DFT results

When the orthorhombic europium hydride EuH₂ (010) surface (Pnma, orthorhombic) (d_slab = 3.6 Å) is calculated with DFT (r2SCAN), the net magnetic moment μ is 2.33 Bohr magnetons per atom.